## Ti3AsTe3 (P63/m, no. 176)
r²SCAN+rVV10 results
shortest Ti–As distance: 2.62 Å
shortest Ti–Te distance: 2.74 Å

## K6Hg2O (Fm-3m)
r2SCAN meta-GGA results
unscreened plasma frequency: 2.28 eV
root mean square (RMS) electron velocity on the Fermi surface: 3.57 ×10⁵ m/s
interconnect figure of merit ρλ: 34.4 ×10⁻¹⁶ Ω m²